Simulation summary

WNi3Pt3Cu5 (Cm)
functional: EAM (force field)
remark: doubtful: it relaxed to a cell whose proportions differ from the given one's by over 8%
K_0: 161 GPa

Ta2NbMo5 (I4/mmm)
functional: DFT (PBEsol)
K_0: 252 GPa

triclinic Ga2ZnMg3P2N8 (P1)
functional: PET-OMAD-S+D3(BJ) (machine-learned potential)
K_0: 174 GPa

monoclinic CoBaTe2O8 (C2/m)
functional: PET-OMat-S (machine-learned potential)
K_0: 33 GPa

tetragonal SnPbSr2O (P4/mmm)
functional: optPBE-vdW
K_0: 47 GPa

tetragonal Hg2CdMgSe4 (I-42m)
functional: DFT (PBEsol)
K_0: 50 GPa

tetragonal SnPdAu2 (I-4m2)
functional: DFT (PBEsol)
K_0: 145 GPa

trigonal WHfN (P3m1)
functional: PET-OMat-S (machine-learned potential)
K_0: 234 GPa

tetragonal Al10Co2NiTi (I4/mmm)
functional: MACE-MPA-0 (machine-learned potential)
K_0: 114 GPa

monoclinic PtNiZr4Ge2Si2 (Cm)
functional: DFT (PBEsol)
K_0: 165 GPa

cubic potassium tantalate (Pm-3m)
functional: SevenNet-l3i5+D3(BJ) (machine-learned potential)
K_0: 190 GPa
observed: bulk modulus 230 GPa

monoclinic NiHf2Ge2 (C2/m)
functional: MACE-MPA-0 (machine-learned potential)
K_0: 149 GPa